Compound	Symmetry	Case	Functional	Remark	γ_surf [J/m2]	observed
ZrPtGe2	Pmn21	(010) surface, 18.6 Å film	GGA-PBE	doubtful: it includes the strain energy of another functional's geometry	1.1	-
GeSi2N4	P21/m	(010) surface, 6.0 Å film	GGA-PBE	doubtful: it includes the strain energy of another functional's geometry	2.3	-
AlPt(101) surface	#123	12.8 Å thick	MEAM (force field)	doubtful	1.8	-
Rh2YGe2(100) surface	#139	4.1 Å thick	r²SCAN	-	1.7	-
Ga2PBi	R3m	(11-20) surface, 8.4 Å film	AM05	doubtful: it includes the strain energy of another functional's geometry	0.3	-
hcp Pd	P63/mmc	(0001) surface, 18.5 Å film	MEAM (force field)	-	1.4	Pd (fcc, Fm-3m): mean surface energy 2.1 J/m²
WPbS4(001) surface	#88	7.8 Å thick	GGA-PBEsol	-	0.1	-
delta′-NbN	P63/mmc	(10-10) surface, 10.1 Å film	GGA-PBEsol	-	2.3	-
Hg3Cd2Se2Te3(010) surface	#8	4.6 Å thick	r²SCAN	-	0.2	-
InBNP	P3m1	(11-20) surface, 5.1 Å film	PW91	doubtful: it includes the strain energy of another functional's geometry	0.8	-
GeSiO4(010) surface	#14	8.6 Å thick	SevenNet-0 (machine-learned potential)	-	0.8	-
AlScY2N4(11-20) surface	#166	4.9 Å thick	GGA-PBE	-	2.3	-